Calculated properties

Crystal, Symmetry, System, Theory, Remark, Result
one Ne atom on free-standing monolayer h-BN with a triangular 16-atom hole (ten B and six N) whose 12 rim atoms are replaced by O, -, physisorption site on the upper side (defect sides inequivalent after relaxation), r2SCAN+rVV10, -, calculated Γ-point band gap (112-atom sheet supercell) 5.56 eV
hydroxylated (-111) facet of m-HfO2 bearing 2.3 terminal and 2.3 bridging OH groups plus 2.3 adsorbed H2O per nm², -, "Si atom (in C4H12NSi; bonded to 2 H and N, and to O of the surface) of the adsorbed product of the step O-H* + SiH2(NEt2)2 → O-SiH2(NEt2)* + HNEt2, coverage = 0.76/nm2", PBEsol ΔSCF on r2SCAN+rVV10 geometries, "its lab check passed, but had no case like this; the product may have lower forms", binding energy Eb of the silicon 2p3/2 level with respect to the vacuum level of the surface without adsorbates (calibrated to one measured line) 105.78 eV
clean W(110), -, "reaction OH* → O* + H* (ligand's decomposition on a metal; following H2O → OH* + H), slab model with a 1.13 nm² lateral cell", r2SCAN+rVV10, not checked against measurements, "energy barrier 0.56 eV; Ea,rev 1.89 eV"
α-quartz SiO2(10-10) at 7.6 vicinal silanol groups/nm², -, "etch step (*O)3Si(OH) + HF(g) → (*O)2SiF(OH) + *OH (HF breaking the Si-O back bond, with a neighbouring group of the surface as the proton's relay), simulation box with 1.31 nm² in-plane area", r2SCAN+rVV10, -, ZPE correction to the activation energy from the adsorbed state -0.05 eV; vibrational zero-point correction to the saddle-point energy relative to the infinitely separated reactants 0.03 eV; ΔZPE for reactant adsorption 0.08 eV; zero-point energy correction to the reaction energy relative to the separated reactants 0.08 eV
Rh, Fm-3m, "free-standing 3.95 nm thick (111) film, 18 atomic layers", RPBE on rescaled r2SCAN geometries, functionals differ widely on its moments, highest atom-resolved magnetic moment 0.00 μB
the gas-phase protolysis Al(CH3CH(CH3)O)(CH3)2 + CH3CH2OH → Al(CH3CH2O)(CH3)2 + CH3CH(CH3)OH, -, -, ωB97X-D3(BJ), -, "reaction entropy ΔSr (298 K, 1 bar) 3.4 J/(mol K); zero-point energy correction to the reaction enthalpy 0.6 kJ mol⁻¹"
gallium nitride (GaN), P63mc, "B replacing Ga at an edge-type threading dislocation with an a-type Burgers vector, Burgers vector 1/3⟨11-20⟩, line along [0001], glide plane (1-100), core structure: 5/7 ring, one defect per 10.4 Å of line", r2SCAN, this method missed its lab check in Si, binding energy to the dislocation (positive = attractive) at a Fermi level 1.14 eV above the VBM 2.74 eV; binding energy to the dislocation (positive = attractive) at a Fermi level 1.99 eV above the VBM 2.74 eV
"2D PbSnS2 (SnS prototype), top Sn+S, bottom Pb+S", -, "uniform switching path, fixed lattice constants", r2SCAN+rVV10, not checked against measurements, ferroelectric switching barrier 23.63 meV per 4-atom cell